Simulation summary

compound, symmetry, case, functional, result
B1 Ni1, "C2/m, #12", -, r2SCAN, density of states within about 0.4 eV of the Fermi level 0.290 states/eV per atom; highest zone-centre vibration of the computed cell 771.7 cm⁻¹
C1 N1 Ta1 V1, "P31m, #157", -, rev-vdW-DF2, density of states within about 0.4 eV of the Fermi level 0.462 states/eV per atom
N2 Ti3 Zn1, "P63/mmc, #194", -, HISS, density of states within about 0.4 eV of the Fermi level 0.324 states/eV per atom
O8 Ta2 Ti1 V1, "Imm2, #44", -, WC, density of states within about 0.4 eV of the Fermi level 0.390 states/eV per atom; spin polarisation near the Fermi level 73.64 %; largest spin moment on one atom 1.894 μB
Ni3 Pd1 W1, "Cm, #8", -, r2SCAN, density of states within about 0.4 eV of the Fermi level 0.890 states/eV per atom; highest zone-centre vibration of the computed cell 258.2 cm⁻¹; energy of mixing from WPd4 and WNi4 in the I4/m structure 44.29 meV/atom
ordered Ta0.5Nb0.5S, "P-31m, #162", -, PBEsol, density of states within about 0.4 eV of the Fermi level 0.581 states/eV per atom; highest zone-centre vibration of the computed cell 395.6 cm⁻¹; energy of mixing from NbS and TaS in the P63/mmc structure -3.635 meV/atom
YAg2Si2, Fmmm, -, LDA, density of states within about 0.4 eV of the Fermi level 0.234 states/eV per atom
Ga3 Nb2 Pd3, "C222, #21", -, LDA, density of states within about 0.4 eV of the Fermi level 0.764 states/eV per atom
As1 Ga3 N2, "P3m1, #156", under biaxial strain of +2% in the (10-10) plane, AM05, density of states within about 0.4 eV of the Fermi level 0.111 states/eV per atom
Co1 Sc2, "I4/mcm, #140", -, PBEsol, density of states within about 0.4 eV of the Fermi level 1.150 states/eV per atom
4Ha-TaSe2, -, under biaxial strain of -1% in the (0001) plane, HISS+SOC, density of states within about 0.4 eV of the Fermi level 0.438 states/eV per atom
La1 Ni2 Y1, "Pm, #6", -, LAK, density of states within about 0.4 eV of the Fermi level 0.729 states/eV per atom